crystal  space group  system  theory  remark  formation energy [eV/atom]
RbInMo2O8  P-3m1  -  DFT-PBEsol  -  -2.0
MgCrRh4Ga2  No. 123  -  SevenNet-l3i5 (machine-learned potential)  -  -0.5
AgCd2AlSe4  No. 1  P1 configuration, 54% heteroatomic pairs  AM05  doubtful: it includes the strain energy of another functional's geometry  -0.5
RbBeP  No. 194  -  optPBE-vdW  -  -0.5
Sc3CoGaAl2SnGe  No. 46  -  DFT-PBEsol  -  -0.7
Au2Cu2SnBi  Cmcm  -  DFT-PBEsol  -  -0.1
BiTaS4  No. 10  -  HSE06+D3(BJ)  -  -0.8
NaLiZnS2  P3m1  -  DFT-r2SCAN  -  -1.3
ordered TiGe0.4Si0.6  No. 10  -  WC  doubtful: it includes the strain energy of another functional's geometry  -0.5
MgCu2SnTe4  No. 121  -  TM  -  -0.2
CaAgGa3  No. 119  -  DFT-r2SCAN  -  -0.4
Hf2ZrSe3Te3  No. 156  -  PET-MAD-S 1.6 (machine-learned potential)  doubtful: it includes the strain energy of another functional's geometry  -1.3
ordered Sn0.4Ge0.6Se  No. 71  -  vdW-DF2  -  -0.3
LaCu2BiO2Se2  P4mm  -  DFT-r2SCAN  -  -1.5
TaNb3As2Sb2  Cm  -  DFT (LDA)  doubtful: it includes the strain energy of another functional's geometry  -0.4
Y2Zn2In  P4/mbm  -  PET-OMat-S (machine-learned potential)  -  -0.5
La12NiAuIn4  No. 189  -  r2SCAN+rVV10  -  -0.4
Ti4Cu3  No. 139  -  DFT-PBEsol  -  -0.1
Tb2Gd2Fe3C6  No. 166  -  PBE+U  -  0.5
CaAg2S2  P-3m1  -  PET-MAD-S 1.6 (machine-learned potential)  -  -1.1
SrCo3  No. 166  -  DFT-HSE06  -  0.0
NbCr3Al2C2  No. 156  -  DFT-PBEsol  -  -0.3
BeZnPb2As4  No. 1  -  PET-MAD-S 1.6 (machine-learned potential)  -  -0.1
Ba6NiCu  No. 163  -  DFT-r2SCAN  -  0.0
HfAuB4  No. 191  -  DFT-PBEsol  -  -0.1
ordered K0.5Na0.5Sr0.5Ca0.5I3  No. 146  -  AM05  doubtful: it includes the strain energy of another functional's geometry  -1.6
Au5NiBi  No. 123  -  DFT-PBEsol  -  0.1
SrPtNi4  P-6m2  -  DFT-PBEsol  -  -0.1
Ti3Ni2Si3Ge  No. 8  -  DFT-HSE06  -  -0.7
PtRh3Al4  No. 229  -  DFT-HSE06  -  -1.3
ordered In0.8Al0.2P0.8Sb0.2  No. 160  -  vdW-DF2  doubtful: it includes the strain energy of another functional's geometry  -0.2
Rb2AgBr7  No. 139  -  DFT-r2SCAN  -  -1.0